First-principles data

Sc2CS (R-3m, #166) was studied in r2SCAN meta-GGA, where its average volume per atom equals 15.3 Å^3/atom.
RuCo3Ag (R3m, #160) (at p = 4 GPa) was studied in DFT (PBEsol), where its magnetization M equals 0.92 μB/atom.
In experiments on Mg2TiO4 (Fd-3m), the formation enthalpy is -2164 kJ/mol (298 K). Mg2TiO4 (P4122) was studied in SevenNet-l3i5 (machine-learned potential), where its formation energy from the elements equals -2.89 eV per atom.
RuAl3 (P6_3/mmc, #194) ((11-20) plane strained biaxially by +2%, remaining dimensions unchanged) was studied in MACE-MPA-0 (machine-learned potential), where its ΔE vs. the undeformed cell equals 11.49 meV/atom and its mean biaxial stress (tension positive) equals 5.710 GPa.